single H substituting for one O in amorphous In–Mg oxide of composition In:Mg = 5:1 | DFT-HSE06 (remark: a learned potential made the glass; not checked against measurements; only 6 of 12 sites gave a value; leaves out levels buried in the valence band; some of its traps are shallow in r2SCAN, and may ionise in a larger cell) | site-to-site standard deviation of the filled Kohn-Sham defect level, q = -1 0.39 eV
interstitial H in non-crystalline In-Ta oxide of metal ratio In:Ta = 5:1 | DFT-r2SCAN (remark: a learned potential made the glass; not checked against measurements; leaves out levels buried in the valence band; some of its traps are shallow in r2SCAN, and may ionise in a larger cell) | σ over sites of the occupied KS defect-level energy (q = -1, OH beside two trapped electrons) 0.20 eV
oxygen vacancy (V_O) in amorphous indium hafnium zinc oxide with In:Hf:Zn = 3:1:2 | DD-PBE0 (remark: a learned potential made the glass; leaves out levels buried in the valence band; some of its traps are shallow in r2SCAN, and may ionise in a larger cell) | site-to-site standard deviation of the filled Kohn-Sham defect level, q = 0 0.48 eV
interstitial H in non-crystalline In-La oxide of metal ratio In:La = 5:1 | DFT-r2SCAN (remark: a learned potential made the glass; not checked against measurements; leaves out levels buried in the valence band; some of its traps are shallow in r2SCAN, and may ionise in a larger cell) | σ over sites of the occupied KS defect-level energy (q = -1, OH beside two trapped electrons) 0.27 eV